AgP2 in P21/c | r²SCAN | closest P–P contact distance: 2.20 Å | shortest Ag–P bond length: 2.50 Å
Al1 Au3 Ca2 Ga4 in P-4m2 | r²SCAN | shortest Au–Ga bond length: 2.52 Å | shortest Ga–Al bond length: 2.62 Å | shortest Ca–Ga bond length: 3.21 Å